DFT results

crystal & space group & method & formation energy per atom [eV/atom] \\
\hline
As1 Ba2 Pd6 Si1 & #166 & PBEsol & -0.7 \\
Al2 Ge1 O6 Si1 & #157 & RPA@r2SCAN & -2.8 \\